* Al<sub>3</sub>As<sub>2</sub>Sb (Imm2, orthorhombic): hybrid DFT (HSE06) calculated minimum direct band gap 1.730 eV
* BeCd<sub>2</sub>MgSSe<sub>3</sub> (Pm, monoclinic): r2SCAN+SOC cell volume per atom 24.2 Å³ per atom